Computed values

* tetragonal C2Hf7N5 (space group #139), hafnium-site titanium (site 3 of 4), x_Ti = 14.3%: DFT-PBEsol density of states N(E) averaged over approximately E_F ± 0.4 eV 0.269 states/eV per atom
* Cu4BiP10 (space group R3m), neutral Bi-on-Cu antisite (3-fold site), 30-atom cell, from the pure elements: SevenNet-l3i5 (machine-learned potential) ΔE_f 1.15 eV